Computed values

## CSi3 (space group P3m1, no. 156), +0.5% [0001] uniaxial strain
PBE results
calculated band gap: 0.00 eV